crystal	case	functional	remark	electric quadrupole coupling constant C_Q of the O-17 nucleus [MHz]	EFG tensor asymmetry
a-InGaZnO4 obtained at a quenching rate of 270 K ps⁻¹	O atom (bonded to 2 Ga and 1 Zn; 2.75 Å from the defect) at interstitial H (charge -1; as H on metal; nearest metals Zn at 1.6 Å, In at 1.8 Å, Ga at 2.5 Å, Zn at 3.0 Å and In at 3.2 Å)	DFT-r2SCAN	such values missed their lab check; a learned potential made the glass; usually not the lowest form at this charge	5.03	0.68